[PBEsol ΔSCF on r2SCAN geometries] diamond-cubic Ge (Fd-3m), Al on Ge's site next to Bi on Ge's site, at the measured lattice, charge 0, atom: Bi with 1 Al at 2.68 Å and 3 Ge at 2.68 Å, part of the defect (remark: such values missed their lab check, which had only other elements; one k-point can split like atoms by about 0.3 eV; the frozen core may make Bi's shifts too large): core-level Bi 4f binding-energy shift (relative to Bi on Ge's site at charge +1) = -0.40 eV